{"formula": "Sc2AlAs3 (001) surface", "sg": "Immm", "case": "5.7 Å film", "xc": "PBEsol", "remark": "doubtful: it includes the strain energy of another functional's geometry", "surface energy [J/m2]": 1.42}
{"formula": "GaP (110) surface", "case": "9.6 Å film", "xc": "WC", "surface energy [J/m2]": 0.87, "experimental value": "surface energy 1.9 J/m² (zinc-blende, (110) face)"}
{"formula": "SnGeO4", "sg": "Cmmm", "case": "(010) surface, 9.8 Å film", "xc": "PET-OMat-S (machine-learned potential)", "surface energy [J/m2]": 1.02}
{"formula": "Ag2CuSn (100) surface", "sg": "Pmn21", "case": "4.6 Å film", "xc": "PBEsol", "surface energy [J/m2]": 0.84}
{"formula": "InGaNAs (11-20) surface", "sg": "P3m1", "case": "3.8 Å film", "xc": "PBEsol", "surface energy [J/m2]": 0.50}
{"formula": "Mn (001) surface", "sg": "Fm-3m", "case": "13.8 Å film", "xc": "PET-MAD-S 1.6 (machine-learned potential)", "surface energy [J/m2]": 3.82}
{"formula": "CoNi2Si6 (100) surface", "sg": "I4/mmm", "case": "7.6 Å film", "xc": "PBEsol", "remark": "doubtful: it includes the strain energy of another functional's geometry", "surface energy [J/m2]": 1.75}
{"formula": "GaBAl2As2Sb2", "sg": "Cm", "case": "(010) surface, 6.0 Å film", "xc": "PBEsol", "surface energy [J/m2]": 0.70}
{"formula": "Sr2HfSnO6 (100) surface", "sg": "I4/m", "case": "5.8 Å film", "xc": "MACE-MPA-0 (machine-learned potential)", "surface energy [J/m2]": 1.03}
{"formula": "LiRh (11-20) surface", "sg": "P-6m2", "case": "6.6 Å film", "xc": "PBE", "remark": "doubtful: it includes the strain energy of another functional's geometry", "surface energy [J/m2]": 1.54}
{"formula": "Hf2CH (11-20) surface", "sg": "R-3m", "case": "4.9 Å film", "xc": "SevenNet-l3i5 (machine-learned potential)", "surface energy [J/m2]": 1.75}
{"formula": "rocksalt AlN (110) surface", "case": "10.1 Å film", "xc": "PET-MAD-S 1.6 (machine-learned potential)", "surface energy [J/m2]": 3.44}
{"formula": "Mg4Zn3O7 (001) surface", "sg": "C2/m", "case": "13.4 Å film", "xc": "revPBE", "remark": "doubtful: it includes the strain energy of another functional's geometry", "surface energy [J/m2]": 0.96}
{"formula": "PbS (10-10) surface", "sg": "P63mc", "case": "7.1 Å film", "xc": "PW91", "remark": "doubtful: it includes the strain energy of another functional's geometry", "surface energy [J/m2]": 0.25}
{"formula": "LiC (010) surface", "sg": "Immm", "case": "12.0 Å film", "xc": "PBEsol", "surface energy [J/m2]": 0.94}
{"formula": "orthorhombic LaLuO3 (001) surface", "case": "8.7 Å film", "xc": "MACE-MPA-0 (machine-learned potential)", "surface energy [J/m2]": 1.19}
{"formula": "tetragonal CaWO4 (001) surface", "case": "5.8 Å film", "xc": "PET-OMAD-S (machine-learned potential)", "surface energy [J/m2]": 0.45}
{"formula": "WAl5 (10-10) surface", "sg": "P6322", "case": "12.8 Å film", "xc": "PBE", "surface energy [J/m2]": 2.02}
{"formula": "PtCuGaAs", "sg": "P3m1", "case": "(11-20) surface, 7.6 Å film", "xc": "PBEsol", "surface energy [J/m2]": 0.98}
{"formula": "IrCo2Al (010) surface", "sg": "Immm", "case": "8.2 Å film", "xc": "PW91", "remark": "doubtful: it includes the strain energy of another functional's geometry", "surface energy [J/m2]": 1.81}
{"formula": "TaVWSi6 (110) surface", "sg": "I4mm", "case": "9.0 Å film", "xc": "MACE-MPA-0 (machine-learned potential)", "surface energy [J/m2]": 1.73}
{"formula": "inverse Heusler Mn2CoAl (110) surface", "sg": "F-43m", "case": "8.0 Å film", "xc": "PBEsol", "remark": "doubtful", "surface energy [J/m2]": 2.99}
{"formula": "MgAl2 (11-20) surface", "sg": "P-3m1", "case": "4.4 Å film", "xc": "MEAM (force field)", "surface energy [J/m2]": 0.71}
{"formula": "In4AlP4As (11-20) surface", "sg": "R3m", "case": "4.1 Å film", "xc": "PBE", "remark": "doubtful: it includes the strain energy of another functional's geometry", "surface energy [J/m2]": 0.46}